When Pt5CrNb [Immm] is calculated with r2SCAN meta-GGA, the calculated band gap is 0.00 eV.

We ran r2SCAN+U on Na2CrTcO6 [P21/c] and found that its net magnetic moment is 0.00 μB per atom.